Cl4MoTl (C2/c) was studied in r2SCAN+rVV10, where its formation energy from the elements equals -1.25 eV atom⁻¹.
MnPd7 (Fm-3m) was studied in r²SCAN, where its cell volume per atom equals 14.9 Å³/atom.